Calculated properties

When (CH3)3CNH2 on Ru(0001) with 9.8 preadsorbed O atoms per nm² (simulation cell of 1.02 nm² in the surface plane) is calculated with optB88-vdW//rev-vdW-DF2 (remark: the same calculation in rev-vdW-DF2 missed its lab check on clean surfaces), the adsorption energy (negative if bound) is -1.80 eV and the change in adsorption energy from the clean surface (positive if weaker) is -0.31 eV.